Simulation summary

(111) face of TiN with NH filling all positions of the missing next nitrogen layer, N atom (in C8H24N4Ta; bonded to 2 C and Ta; accepting an H bond from N; one of 4 alike) of the adsorbed product of the step N-H* + Ta(NMe2)5 → N-Ta(NMe2)4* + HNMe2, surface coverage 1.08 nm⁻² | r²SCAN ΔSCF on r²SCAN+rVV10 geometries (remark: not checked against measurements; an idealized termination; the product may have lower forms) | initial-state part of the N 1s shift (relative to N bonded to 2 C and Ta in gaseous Ta(NMe2)5, a mean over 5 such atoms, after adding the adsorbate-free surface's work function) -0.67 eV
Si3N4/Al0.25Ga0.75N system (polar Al0.25Ga0.75N orientations), N atom (bonded to 3 Si at 1.66 to 1.76 Å; 5.3 Å from the defect's centre; 5.4 Å into the amorphous Si3N4 from the interface at the metal face (0001) of Al0.25Ga0.75N) at an N vacancy (charge 0; spin moment 1 μB; 3.7 Å into the amorphous Si3N4 from the interface at the N face (000-1) of Al0.25Ga0.75N) in a stack | PBEsol ΔSCF on HSE06 geometries (remark: atoms' shifts narrowly missed their lab check; one small model of the interface; the carrier is trapped on other atoms nearby; includes this model's interface dipole) | nitrogen 1s chemical shift excluding final-state screening, referred to the average photoemission line inside the Al0.25Ga0.75N without the defect -0.28 eV | N 1s CLS, final-state term (zero at the mean line inside defect-free Al0.25Ga0.75N) 0.76 eV